{"compound": "Zr(Se2O5)(SeO4)", "space_group": "Cc, monoclinic", "method": "r2SCAN", "energy separation between the two highest valence bands [eV]": 0.00}
{"compound": "CsAgZrSe2S", "space_group": "P2_1/m, monoclinic", "method": "r²SCAN+rVV10", "energy separation between the two highest valence bands [eV]": 0.12}
{"compound": "Rb3HoY2Se6", "space_group": "C2/m", "method": "r²SCAN+rVV10", "energy separation between the two highest valence bands [eV]": 0.00}
{"compound": "In7S10", "space_group": "R32, rhombohedral", "method": "r²SCAN+rVV10", "energy separation between the two highest valence bands [eV]": 0.02}
{"compound": "NaTl2PaS4", "space_group": "P2/m, monoclinic", "method": "r²SCAN+rVV10", "energy separation between the two highest valence bands [eV]": 0.71}
{"compound": "Rh(SH)S", "space_group": "R3m, rhombohedral", "method": "r²SCAN+rVV10", "energy separation between the two highest valence bands [eV]": 0.33}
{"compound": "Sr2RhPaO6", "space_group": "Fm-3m, cubic", "method": "r2SCAN", "energy separation between the two highest valence bands [eV]": 0.00}
{"compound": "Al2Se2IBr", "space_group": "Cm", "method": "r²SCAN+rVV10", "energy separation between the two highest valence bands [eV]": 0.62}
{"compound": "Rb3NaCe3Se8", "space_group": "R-3m, rhombohedral", "method": "r²SCAN+rVV10", "energy separation between the two highest valence bands [eV]": 0.02}
{"compound": "BiAs3Se6", "space_group": "P2_1/m, monoclinic", "method": "r²SCAN+rVV10", "energy separation between the two highest valence bands [eV]": 0.21}
{"compound": "Pr2NCl3", "space_group": "Ibam", "method": "r2SCAN", "energy separation between the two highest valence bands [eV]": 0.00}
{"compound": "BaB4Se7", "space_group": "Pmn2_1, orthorhombic", "method": "r2SCAN", "energy separation between the two highest valence bands [eV]": 0.00}
{"compound": "parahopeite (Zn3(PO4)2·4H2O)", "method": "r2SCAN", "energy separation between the two highest valence bands [eV]": 0.00}
{"compound": "C6H8O2", "space_group": "C2/m, monoclinic", "method": "r²SCAN+rVV10", "energy separation between the two highest valence bands [eV]": 0.09}
{"compound": "Na2LiAgCl4", "space_group": "Imma, orthorhombic", "method": "r2SCAN", "energy separation between the two highest valence bands [eV]": 0.00}
{"compound": "C7H7BO3", "space_group": "Cc", "method": "r²SCAN+rVV10", "energy separation between the two highest valence bands [eV]": 0.17}
{"compound": "MgSO4", "space_group": "I-4", "method": "r2SCAN", "energy separation between the two highest valence bands [eV]": 0.00}
{"compound": "NH4PH2S2", "space_group": "Cmme, orthorhombic", "method": "r²SCAN+rVV10", "energy separation between the two highest valence bands [eV]": 0.07}
{"compound": "K2Na2Nd4Nb2O13", "space_group": "C2/c, monoclinic", "method": "r2SCAN", "energy separation between the two highest valence bands [eV]": 0.00}
{"compound": "RaTe2", "space_group": "C2/c", "method": "r²SCAN+rVV10", "energy separation between the two highest valence bands [eV]": 0.18}
{"compound": "Cs3Tm2BiTe6", "space_group": "C2/m, monoclinic", "method": "r²SCAN+rVV10", "energy separation between the two highest valence bands [eV]": 0.00}
{"compound": "C10H8O8Zn", "space_group": "C2/c", "method": "r²SCAN+rVV10", "energy separation between the two highest valence bands [eV]": 0.00}
{"compound": "Sr3WN4", "space_group": "C2/c", "method": "r2SCAN", "energy separation between the two highest valence bands [eV]": 0.00}
{"compound": "RaPdCl6", "space_group": "R-3m, rhombohedral", "method": "r²SCAN+rVV10", "energy separation between the two highest valence bands [eV]": 0.46}
{"compound": "Ca2PbSnS4", "space_group": "P2/m", "method": "r2SCAN", "energy separation between the two highest valence bands [eV]": 0.92}
{"compound": "Pr4(SeO3)2(SeO4)F6", "space_group": "C2/c, monoclinic", "method": "r2SCAN", "energy separation between the two highest valence bands [eV]": 0.00}
{"compound": "K3BiO4", "space_group": "P-1, triclinic", "method": "r2SCAN", "energy separation between the two highest valence bands [eV]": 0.02}
{"compound": "Rb5KO3", "space_group": "P2/m, monoclinic", "method": "r²SCAN+rVV10", "energy separation between the two highest valence bands [eV]": 0.00}
{"compound": "CaLa2SnO6", "space_group": "R-3, rhombohedral", "method": "r2SCAN", "energy separation between the two highest valence bands [eV]": 0.29}
{"compound": "Rb3NbPo2Se2", "space_group": "Fmm2, orthorhombic", "method": "r²SCAN+rVV10", "energy separation between the two highest valence bands [eV]": 0.25}
{"compound": "CsKLiBr3", "space_group": "Cmcm, orthorhombic", "method": "r²SCAN+rVV10", "energy separation between the two highest valence bands [eV]": 0.00}
{"compound": "Rb3TbSb2Te6", "space_group": "C2/m", "method": "r²SCAN+rVV10", "energy separation between the two highest valence bands [eV]": 0.20}